Simulation summary

Within r²SCAN+U+rVV10, Cl6Cs2HgMn [Fm-3m, no. 225] is found to have an energy above hull (E_hull) of 7 meV/atom, a density of 4.39 g/cc and an E_form (SOC) of -1.697 eV atom⁻¹.
YCoRh2Ga4 [R-3m] was studied in r2SCAN meta-GGA, where its heat of formation equals -0.62 eV atom⁻¹.